compound  space group  case  theory  remark  result
InN (P63mc) with Se on 1.39% of the N sites (4.5×10²⁰ cm⁻³)  -  periodic array of neutral dopants, at the undoped r2SCAN lattice, no spin-orbit coupling  r2SCAN  the same calculation in HSE06 missed its lab check  Burstein–Moss shift of the undoped host at the same electron concentration in the rigid-band approximation 1.357 eV; m*_opt (undoped host, rigid bands, same electron concentration) 0.334 m₀; unscreened plasma frequency ħω_p (rigid-band model of the undoped host, same electron density) 1.36 eV
2D h-BN (one layer)  -  reaction H2O → OH* + H* (dissociative adsorption), simulation cell of area 1.35 nm²  HSE06-D3(BJ)//r2SCAN+rVV10  r2SCAN+rVV10 missed its lab check on barriers  activation energy from the adsorbed state 1.59 eV; energy of the transition state with respect to the infinitely separated reactants 1.46 eV; reverse activation barrier Ea,r 0.31 eV; overall energy barrier (largest rise from any state to a subsequent one) 1.59 eV
indium zinc oxide (amorphous, 2 In per 1 Zn)  -  In atom (with a share of the trapped electrons; neighbours O at 2.11, 2.22, 2.35 and 2.47 Å; nearest metal In at 2.85 Å; 1.99 Å from the defect) at an O vacancy holding one H (charge -1; as H on metal; the missing O was bonded to 3 In; nearest metals In at 1.9 Å, In at 2.0 Å, In at 2.7 Å, Zn at 3.0 Å and Zn at 3.1 Å)  r2SCAN  a learned potential made the glass; it may ionize in a larger cell; metals trap two of the electrons, and in HSE06 such forms are almost never as stable as charge +1  s-electron gain inside the atomic sphere vs. the same atom with no defect 0.14
monoclinic ZrO2  P2_1/c  As(O), O site, CN = 3 (Zr), d_avg = 2.09 Å, M = 1 μB (q = +2), 0 μB (q = +1)  HSE06 + one-dimensional multiphonon theory  it has rearranged away from the named sites; one charge is never the lowest (negative U); other routes probably dominate; depends on where the coupling is taken; such values missed their lab check badly, and real capture can be far faster  electron capture cross section by direct multiphonon emission at 300 K for the defect in charge state +2 1.4e-22 cm²; electron capture cross section by direct multiphonon emission at 150 K for the defect in charge state +2 8.6e-23 cm²; electron capture cross section by direct multiphonon emission at 450 K for the defect in charge state +2 5.1e-22 cm²; direct multiphonon electron capture coefficient at 300 K for the defect in charge state +2 9.7e-16 cm³/s; apparent activation energy for thermally activated electron capture, from σn(T) near 300 K, capture at charge +2 0.06 eV
cluster of 4 magnesium atoms on the ruthenium (0001) surface with a quarter monolayer of oxygen ordered (2×2) in hcp hollow sites  -  adsorbed without reacting with the surface  PBEsol  the same calculation in r2SCAN+rVV10 missed its lab check; a larger cell may hold a lower, longer shape; rests on an intact structure that is metastable against reacting with the surface  relative energy of the upright or heaped isomer with respect to the flat-lying isomer 1.86 eV
monoclinic Ga2O3  -  Br(O), orientation-averaged, 1×10²⁰ cm⁻³ defects in the +1 charge state, three-coordinate oxygen site bonded to two octahedral gallium atoms, without scattering by free carriers  PBEsol (partly with r2SCAN force constants) + T-matrix and Boltzmann transport  the same calculation in r2SCAN missed its lab check on dopants that give free carriers; the defect's scattering is probably a little low  phonon thermal conductivity kph at 300 K for a Casimir length of 20 nm 4.97 W/m-K; phonon thermal conductivity kph at 300 K for a Casimir length of 100 nm 7.65 W/m-K; phonon thermal conductivity kph at 300 K for a Casimir length of 1000 nm 11.3 W/m-K
amorphous oxide with a metal composition of In:Ga:Zn = 1:4:1  -  O vacancy with one H 4.3 Å away (charge 0; as H on metal; the missing O was bonded to 3 Ga; the metals nearest to the vacant site are Ga at 1.7 Å, Zn at 2.0 Å, In at 2.1 Å, Ga at 3.1 Å and Zn at 3.4 Å)  HSE06 on r2SCAN geometries  not checked against measurements; a learned potential made the glass; this form is never the stable one in HSE06  standard deviation of the full EPR spectrum due to In, Ga and H hyperfine splittings 121.7 mT; root-mean-square width of the entire electron spin resonance spectrum arising from indium, gallium and hydrogen hyperfine interactions (neglecting the nucleus that broadens it most) 71.2 mT; spin participation ratio (as a fraction of a cell of about 170 atoms) 0.038
non-crystalline As2Se3  -  one N2 molecule, guest in the most stable position of one cell, its centre 2.76 Å from the nearest atom of the empty glass, nearest guest–host pair N–Se at 3.13 Å  rev-vdW-DF2 on r2SCAN+rVV10 geometries  not checked against measurements; a learned potential made the glass  incorporation energy relative to the isolated gas species (negative if bound) 0.05 eV
amorphous oxide with a metal composition of In:Ga:Zn = 4:2:3  -  O atom (bonded to 2 Ga and 2 Zn; to 1 In, 2 Ga and 1 Zn without the defect; 3.34 Å from the defect) at an O vacancy with one H 2.7 Å away (charge -1; as H on metal; the missing O was bonded to 1 In, 1 Ga and 1 Zn; the metals nearest to the vacant site are Zn at 1.8 Å, In at 1.8 Å, In at 2.8 Å, In at 2.9 Å and Ga at 3.1 Å)  r2SCAN  not checked against measurements; a learned potential made the glass; metals trap two of the electrons, and in HSE06 such forms are almost never as stable as charge +1; without the cell's charged background, about 0.2 eV higher per unit of positive charge; with the core hole its sign may differ  O 1s binding energy shift without final-state effects, relative to the O average in the defect-free film -0.47 eV; initial-state ΔBE(O 1s) vs. the same atom without the defect -0.55 eV
amorphous oxide with a metal composition of In:Ga:Zn = 3:2:1  -  O atom (bonded to 3 In and 1 Zn; 3.64 Å from the defect) at an O vacancy (charge +2; the missing O was bonded to 1 In, 1 Ga and 1 Zn; nearest metals Ga at 2.1 Å, Zn at 2.1 Å, In at 2.2 Å, Ga at 3.1 Å and Ga at 3.3 Å)  r2SCAN  such values missed their lab check; a learned potential made the glass  nuclear quadrupole coupling constant C_Q of ¹⁷O 2.49 MHz; electric-field-gradient (EFG) asymmetry η 0.72
I(ads) on NiSi2(111) (Si termination, Ni precoverage 15.6 nm⁻²)  -  A = 1.15 nm²  r2SCAN+rVV10//rev-vdW-DF2  the same calculation in rev-vdW-DF2 missed its lab check on clean surfaces  ΔE_ads (negative for stable adsorption) -2.98 eV; coverage-induced change in adsorption energy from the clean surface (positive if weaker) -0.40 eV
SiO2  P4_2/mnm  rutile-type structure, uniaxial tension along [001], other stresses relaxed  PBEsol  -  tensile Cauchy stress σ at a strain of 1% 5.81 GPa; tensile Cauchy stress σ at a strain of 2.5% 13.8 GPa; tensile Cauchy stress σ at a strain of 5% 25.5 GPa; tensile Cauchy stress σ at a strain of 7.5% 35.2 GPa; tensile Cauchy stress σ at a strain of 10% 43.1 GPa; tensile Cauchy stress σ at a strain of 12.5% 49.5 GPa
(2×1) Si(100) with one hydrogen atom chemisorbed on each atom of the surface dimers  -  etch step (*Si)2(*SiH)Si• + PF5(g) → (*Si)2(*SiH)SiF + PF4(g) (the dangling bond taking F from PF5), in-plane cell area of 1.18 nm²  r2SCAN+rVV10  its k-points omit Γ, so the gap may be too wide; other bonds change too  calculated electronic band gap of the thin slab in the transition structure, with surface states included 0.36 eV
Mo(110)-(2×1) with 0.5 ML of O in threefold hollow sites  -  In atom (in C2H6In; bonded to 2 C, and to 2 O of the surface) of the adsorbed product of the step InMe3 → InMe2* + Me*, coverage 0.89 × 10¹⁴ cm⁻²  RPBE ΔSCF on r2SCAN+rVV10 geometries  not checked against measurements; the product may have lower forms  work-function-corrected In 3d5/2 core-level shift relative to In bonded to 3 C in gaseous InMe3 (adsorbate-free surface Φ added) -0.36 eV
polar orthorhombic HfO2 (S.G. 29, Pca21), 3.12% O site vacancies, uncompensated  -  (001) film strained -2% biaxially, Hf32O62 model cell, polarization reversed uniformly by way of the tetragonal structure  r2SCAN  not checked against measurements  transition-state energy for polarization switching, relative to the initial polar state 80.9 meV per formula unit; energy difference between the reversed and initial states at fixed dopant positions 0.0 meV per formula unit; switched charge density along c divided by two (Ps) 59.3 μC/cm2
elementary step SiHN(C(CH3)(NCH(CH3)2))(CH(CH3)2)(ads) → SiN(C(CH3)(NCH(CH3)2))(CH(CH3)2)(ads) + H(ads) on NiSi(010) with Ni/Si termination, indexed with axes b < a < c  -  -  harmonic transition-state theory on optB88-vdW//rev-vdW-DF2  the same calculation in rev-vdW-DF2 missed its lab check on barriers  lg(k_fwd/s⁻¹) at 200 °C 7.6; lg(k_fwd/s⁻¹) at 300 °C 8.6; lg(k_fwd/s⁻¹) at 400 °C 9.3